Calculated properties

Within GW (G0W0@LDA), calcium titanium oxide (CaTiO3) (space group Pm-3m) (on the lattice of CaSnO3) is found to have a calculated minimum direct band gap of 3.563 eV. When unstrained CaTiO3 (orthorhombic perovskite, Pnma) is measured, the smallest direct gap is 3.5 eV (Gamma-Gamma, approximate).

Within DFT (PBEsol), platinum diphosphide (PtP2) (space group C2/c) is found to have a ΔHf of -0.6 eV atom⁻¹.

Within PBE0@PBE, MgCdZn2O4 (space group Pm) is found to have a calculated VBM–CBM gap of 3.1 eV.

Within DFT (PBE), K2MgCrF6 (space group I4/mmm) (at 2.5 GPa) is found to have a relative change in volume ΔV/V0 of -4.218 %.